formula, symmetry, system, functional, average volume per atom [A^3/atom]
MnFe2, Cmcm, ε_biax = -2.4% in the (100) plane, r2SCAN, 9.7
IrCu3, P6_3/mmc, -, MACE-MPA-0 (machine-learned potential), 12.6
CuAl2Se4, I-42m, -, PBEsol, 22.6
CaLa2Te3, P-3m1, -, LDA, 31.4
SrRu2GeAs, I4mm, -, HSE06, 19.0
CsMg3ZnPAs2, Pmm2, -, r2SCAN, 25.3
RbCsGaF5, Pmmm, -, PET-MAD-S 1.6 (machine-learned potential), 19.9
Rh5Co, P4/mmm, pressure: 6 GPa, PET-OMat-S (machine-learned potential), 13.2